Calculated properties

crystal	symmetry	case	method	remark	result
gaseous InH3(NCMe)	-	name: (acetonitrile)trihydridoindium	G0W0@ωB97X-D3(BJ)//ωB97X-D3(BJ)	not checked against measurements	ionization energy of occupied level 8, counted from the highest, degenerate levels grouped 26.1 eV; ionization energy of occupied level 9, counted from the highest, degenerate levels grouped 29.9 eV
cubic cadmium selenide	F-43m, no. 216	sheared along [1-10] on (111), cell otherwise free to relax	HSE06 on r2SCAN geometries	on a coarse k-mesh that may miss the band edges	E_g at the highest stress reached with r2SCAN 0.98 eV
bare wurtzite ZnO(10-10)	-	ordered monolayer of the amine C8H19N (R-NH2 → RNH2*, R = octyl), 2.98 molecules per nm², 1 per cell	optB88-vdW on rev-vdW-DF2 geometries	not checked against measurements	reaction energy per molecule relative to the uncoated surface and gas-phase molecules (negative = favorable) -2.41 eV
Cu(110) clean surface	-	reaction Ti(NMe2)4 → Ti(NMe2)3* + NMe2* (dissociative adsorption), surface cell area 1.08 nm²	transition-state theory on r2SCAN+rVV10	this method missed its lab check on barriers; a structure isn't fully relaxed; crowded by its periodic images	log10[k(100 °C)/s⁻¹], starting from the adsorbed state 3.0; log10[k(200 °C)/s⁻¹], starting from the adsorbed state 5.1; log10[k(300 °C)/s⁻¹], starting from the adsorbed state 6.4; log10[k(400 °C)/s⁻¹], starting from the adsorbed state 7.4
a 3-atom W cluster on α-cristobalite SiO2(101) with 2.4 OSiMe3 and 2.4 OH per nm²	-	lowest heaped or upright form	r2SCAN+rVV10	may include a change of the surface itself; an atom lies within the surface	d_min(W-W) in the cluster 2.21 Å; shortest distance to a surface H atom 2.29 Å; Σq_Bader over the cluster atoms 0.37 e; cluster-projected net spin moment, Hirshfeld scheme 0.0 μ_B; adhesion energy relative to the free cluster frozen in its supported geometry (positive = bound) 1.96 eV
CoFe	Pm-3m	in shear on (110) along [001], other stresses relaxed	r²SCAN	-	true shear stress at a shear strain of 1.4% 2.17 GPa; true shear stress at a shear strain of 3.5% 5.34 GPa; true shear stress at a shear strain of 7% 10.2 GPa; true shear stress at a shear strain of 10.5% 14.3 GPa; true shear stress at a shear strain of 14% 17.6 GPa; true shear stress at a shear strain of 17.5% 19.8 GPa
hydroxylated MgO(111), with 13.1 bridging OH per nm²	-	band of the O-H stretch of OH bonded to three Mg (2 modes per cell) at the reacting site after the step O-H* + Hf(NMe2)4 → O-Hf(NMe2)3* + HNMe2, 0.9 nm² cell	r2SCAN+rVV10	not checked against measurements; the product may have lower forms	IR intensity per cell from the dynamic dipole normal to the surface 5.8 km/mol
amorphous In-Ga-O with In:Ga = 3:1	-	O atom (bonded to 4 In; 3.28 Å from the defect) at interstitial H (charge -1; as H on metal; nearest metals In at 1.8 Å, In at 1.9 Å, Ga at 2.8 Å, In at 3.1 Å and In at 3.4 Å)	HSE06 on r2SCAN geometries	such values missed their lab check; a learned potential made the glass; usually not the lowest form at this charge	electric quadrupole coupling constant C_Q of the O-17 nucleus 3.04 MHz